DFT results

DFT (r2SCAN) gives interstitial O at the (131) twin boundary in C54 TiSi2 (1.37 solute atoms per nm², with a the shortest axis and c the longest) a closest O-Si approach of 1.77 Å, a closest O-Ti approach of 2.06 Å, a net atomic charge of the O solute from Bader analysis of -1.69 e and a grain boundary expansion relative to the clean boundary, measured along the boundary normal of 0.09 Å.

DFT (r2SCAN) gives interstitial O at the asymmetric 61.9° grain boundary (1 -5 5)/(-7 -1 1) (Σ17) in fluorite CoSi2 (site ranked 2 of 77 from the most stable by a learned potential, 0.99 solute atoms per nm²) (remark: may depend on the cell's size) a closest O-Si approach of 1.73 Å and a Voronoi polyhedron volume of the O impurity of 12.4 Å3.